{"formula": "the aqueous cleavage of the Ge-O bond of GeCl3-OGeH3 (a cluster model of GeO2) by HF with H3O⁺", "case": "3 further explicit waters, etchant at 1 mol/L, its parts already together, associative path", "xc": "r²SCAN-D4/SMD//B3LYP-D4", "remark": "this method missed its lab check; the change with temperature is unreliable", "log10 of the Eyring rate per bond in s⁻¹ (80 °C, 1 mol/L of preassociated etchant)": 4.2}
{"formula": "Mg/Hf co-substituted wurtzite AlN with cation-site fractions of 8.33% Mg and 8.33% Hf", "case": "(0001) film, +2% epitaxial strain, one Al40Mg4Hf4N48 SQS supercell", "xc": "PBEsol", "remark": "not checked against measurements", "longitudinal sound speed along c at open circuit [km/s]": 8.42}
{"formula": "Si-O bond breaking by HF(aq) plus H3O⁺(aq) in SiO2 modeled as a Si(OH)3-OSi(OH)3 cluster", "case": "3 additional explicit water molecules, 1 M preassociated etchant, associative pathway", "xc": "LC-ωPBE-D3(BJ)/SMD//B3LYP-D4", "remark": "this method missed its lab check; the change with temperature is unreliable", "log10 of the Eyring rate per bond in s⁻¹ (80 °C, 1 mol/L of preassociated etchant)": 1.7}
{"formula": "monoclinic Hf0.5Zr0.5O2, space group P21/c, with Ce substituted on 6.25% of the cation sublattice", "case": "Hf15Zr15Ce2O64 SQS supercell, one configuration, matched to the polar phase's (001) plane at -1% biaxial strain, own lowest-energy orientation", "xc": "HSE06 on r²SCAN+rVV10 geometries", "remark": "not checked against measurements", "energy relative to the polar Pca21 film [meV per formula unit]": -39.5}
{"formula": "single Au_ad on clean Al2O3(0001) (α phase)", "case": "unreacted adsorbed state", "xc": "rev-vdW-DF2", "remark": "the same calculation in r2SCAN+rVV10 missed its lab check", "binding energy against the free atom (positive if bound) [eV]": 1.02}
{"formula": "clean Mo(110) surface", "case": "MoCl5 adsorbed on a full inhibitor layer of phenol (bound by phenol → C6H5O* + ½ H2; 2.6 per nm²), less one molecule per cell,, supercell area of 1.54 nm²", "xc": "rev-vdW-DF2//r²SCAN+rVV10", "remark": "not checked against measurements", "molecular adsorption energy (negative if bound) [eV]": -5.74}
{"formula": "gas-phase reaction MoOCl4 + Si(OCH3)(OSiH3)3 → MoO(CH3O)Cl3 + SiCl(OSiH3)3", "case": "second reactant: a molecular model of a methoxy group; surface modeled: silica", "xc": "ωB97M-V//ωB97X-D3(BJ)", "remark": "not checked against measurements", "reaction enthalpy at 298 K [kJ/mol]": -22.8, "Gibbs energy of reaction at 100 °C and 1 bar [kJ/mol]": -26.2, "Gibbs energy of reaction at 200 °C and 1 bar [kJ/mol]": -27.2, "Gibbs energy of reaction at 300 °C and 1 bar [kJ/mol]": -28.1, "Gibbs energy of reaction at 400 °C and 1 bar [kJ/mol]": -29.1}
{"formula": "amorphous InGaZnO4 (a-InGaZnO4)", "case": "O atom (bonded to 1 In, 2 Ga and 1 Zn; to 1 In and 2 Ga without the defect; 3.59 Å from the defect) at interstitial H (charge -1; as a hydroxyl; nearest metals Zn at 2.5 Å, Ga at 2.6 Å, Ga at 2.6 Å, Zn at 2.7 Å and In at 3.0 Å)", "xc": "HSE06 on r²SCAN geometries", "remark": "such values missed their lab check; a learned potential made the glass; it may ionize in a larger cell; metals trap two of the electrons, and in HSE06 such forms are almost never as stable as charge +1; includes a lasting rearrangement of the glass", "quadrupole coupling C_Q of ¹⁷O [MHz]": -4.32}